Computed values

We ran MACE-MPA-0 (machine-learned potential) on Al2YLuO6 [#6] and found that its modulus of rigidity (Hill average) is 77.61 GPa, its polycrystalline Young's modulus (Hill) is 202.2 GPa, its Voigt-Reuss-Hill Poisson ratio ν_VRH is 0.303, its isotropic aggregate VP is 6.840 km/s, its transverse wave speed cT in a polycrystalline solid is 3.639 km/s and its Debye temperature (elastic) is 532.9 K.

When zinc-blende InN is calculated with LDA, the modulus of rigidity (Hill average) is 54.82 GPa, the polycrystalline Young's modulus (Hill) is 146.5 GPa, the C11 is 187.0 GPa, the C12 is 129.5 GPa, the C44 is 84.34 GPa and the Voigt-Reuss-Hill Poisson ratio ν_VRH is 0.336.

When SrZnSi2O6 [#15] is calculated with rigid-ion Morse (force field), the modulus of rigidity (Hill average) is 56.78 GPa, the polycrystalline Young's modulus (Hill) is 145.3 GPa, the Voigt-Reuss-Hill Poisson ratio ν_VRH is 0.279, the isotropic aggregate VP is 6.546 km/s, the transverse wave speed cT in a polycrystalline solid is 3.623 km/s and the Debye temperature (elastic) is 529.1 K.

We ran r2SCAN on rock-salt GeSe and found that its modulus of rigidity (Hill average) is 43.81 GPa, its polycrystalline Young's modulus (Hill) is 105.8 GPa, its C11 is 171.1 GPa, its C12 is 5.02 GPa, its C44 is 27.71 GPa and its Voigt-Reuss-Hill Poisson ratio ν_VRH is 0.208.

When L11 PtAg [#166] is calculated with PET-OMat-S (machine-learned potential), the modulus of rigidity (Hill average) is 55.62 GPa, the polycrystalline Young's modulus (Hill) is 149.4 GPa, the E − E(P63/mmc) is -5.95 meV per atom, the Voigt-Reuss-Hill Poisson ratio ν_VRH is 0.343, the isotropic aggregate VP is 3.896 km/s and the transverse wave speed cT in a polycrystalline solid is 1.904 km/s.

When Ga2AlNAs2 [Imm2] is calculated with MACE-MPA-0 (machine-learned potential), the modulus of rigidity (Hill average) is 36.64 GPa and the polycrystalline Young's modulus (Hill) is 94.66 GPa.

When D023 TiAl3 is calculated with EAM (force field), the modulus of rigidity (Hill average) is 22.16 GPa, the polycrystalline Young's modulus (Hill) is 57.90 GPa, the C11 is 71.04 GPa, the C12 is 40.57 GPa, the C13 is 39.18 GPa and the C33 is 69.26 GPa. In experiments on TiAl3 (D0_22, I4/mmm), the Young's modulus is 215.7 GPa. In experiments on TiAl3 (tI8, I4/mmm), the shear modulus is 93 GPa (polycrystal, average of single-crystal constants).

We ran MACE-MPA-0 (machine-learned potential) on LaYbAl2O6 [P-3m1] and found that its modulus of rigidity (Hill average) is 39.67 GPa, its polycrystalline Young's modulus (Hill) is 107.1 GPa, its C11 is 133.9 GPa, its C12 is 92.19 GPa, its C13 is 103.4 GPa and its C33 is 268.4 GPa.

When β-HgS is calculated with PBEsol, the modulus of rigidity (Hill average) is 15.77 GPa, the polycrystalline Young's modulus (Hill) is 43.51 GPa, the C11 is 71.12 GPa, the C12 is 54.84 GPa, the C44 is 24.50 GPa and the Voigt-Reuss-Hill Poisson ratio ν_VRH is 0.380. Measurements on it find a C11 of 81.3 GPa (β, 300 K), a C12 of 62.2 GPa (β, 300 K) and a C44 of 26.4 GPa (cubic).

When CdZnSe2 [#156] is calculated with PBEsol, the modulus of rigidity (Hill average) is 19.64 GPa, the polycrystalline Young's modulus (Hill) is 52.81 GPa, the C11 is 81.00 GPa, the C12 is 44.19 GPa and the C13 is 38.74 GPa.

We ran PET-OMAD-S (machine-learned potential) on GeSi9C2 [#6] and found that its modulus of rigidity (Hill average) is 66.84 GPa and its polycrystalline Young's modulus (Hill) is 166.2 GPa.

When PbSi11 [#156] is calculated with PBEsol, the modulus of rigidity (Hill average) is 41.56 GPa, the polycrystalline Young's modulus (Hill) is 106.9 GPa, the C11 is 142.3 GPa, the C12 is 54.10 GPa, the C13 is 49.77 GPa and the C33 is 157.7 GPa.